First-principles data

compound	space group	case	functional	remark	result
ordered Si$_{0.5}$Ge$_{0.125}$Sn$_{0.375}$	Cm	-	DFT (LDA)	-	density of states within about 0.2 eV of the Fermi level 0.040 states/eV per atom
Ti3MoCN	Imm2, No. 44	under uniaxial strain of +3% in the [010] direction	DFT-PBEsol	-	density of states within about 0.2 eV of the Fermi level 0.448 states/eV per atom; energy relative to the unstrained cell 11.20 meV/atom; uniaxial stress, positive in tension 9.493 GPa
HgGa2As2	Cmmm	-	PBE+D3	doubtful: the k-mesh, or the interpolation on it, may be too coarse	density of states within about 0.2 eV of the Fermi level 0.417 states/eV per atom
TaS2	-	sheet, -2% biaxial strain in its plane	DFT (LDA)	-	density of states within about 0.2 eV of the Fermi level 0.743 states/eV per atom
MgAl2Ge2	P-3m1	-	DFT-PBEsol	-	density of states within about 0.2 eV of the Fermi level 0.181 states/eV per atom
HfN (hafnium nitride)	P6$_3$/mmc	-	SCAN	-	density of states within about 0.2 eV of the Fermi level 0.245 states/eV per atom
PbHgSeTe	P4/mmm	under 2 GPa pressure	DFT-PBE	-	density of states within about 0.2 eV of the Fermi level 0.247 states/eV per atom; mean Fermi velocity 7.107 10⁵ m/s
intermetallic Eu$_6$ZnIn	P$\bar{6}$m2	-	DFT (r2SCAN)	doubtful	density of states within about 0.2 eV of the Fermi level 1.072 states/eV per atom; spin polarisation near the Fermi level 19.67 %
Li3Ag	Fm-3m	+2.4% biaxial strain in the (001) plane	DFT (LDA)	-	density of states within about 0.2 eV of the Fermi level 0.370 states/eV per atom; mean Fermi velocity 7.575 10⁵ m/s
TiMoTe$_4$ (titanium molybdenum telluride)	P$\bar{6}$m2	-1% uniaxial strain parallel to [1$\bar{1}$00]	DFT (LDA)	-	density of states within about 0.2 eV of the Fermi level 0.353 states/eV per atom
Nb4P2O	P-6m2	at 4 GPa	optB88-vdW	-	density of states within about 0.2 eV of the Fermi level 0.481 states/eV per atom
intermetallic MnFe$_2$Ni$_3$	P2/m	+3% biaxial strain parallel to (001), zero out-of-plane strain	DFT-PBE	-	density of states within about 0.2 eV of the Fermi level 0.709 states/eV per atom; spin polarisation near the Fermi level -43.47 %; largest spin moment on one atom 3.392 μB; mean in-plane stress, positive in tension 10.33 GPa
Hf3TiN4	C2/m	-	DFT (r2SCAN)	-	density of states within about 0.2 eV of the Fermi level 0.370 states/eV per atom
HfVSe$_4$ (hafnium vanadium selenide)	-	two-dimensional (2D) nanosheet	DFT-PBE	-	density of states within about 0.2 eV of the Fermi level 0.688 states/eV per atom; largest spin moment on one atom 0.000 μB; spin polarisation near the Fermi level 74.57 %
intermetallic TiCo	Pm$\bar{3}$m	-	PW91	not the ground state	density of states within about 0.2 eV of the Fermi level 0.996 states/eV per atom; mean Fermi velocity 3.297 10⁵ m/s; spin polarisation near the Fermi level 24.64 %; largest spin moment on one atom 0.800 μB
GdScTe$_2$ (gadolinium scandium telluride)	R$\bar{3}$m	+0.8% uniaxial strain parallel to [1$\bar{1}$00]	DFT-PBE	doubtful	density of states within about 0.2 eV of the Fermi level 1.010 states/eV per atom; spin polarisation near the Fermi level -44.37 %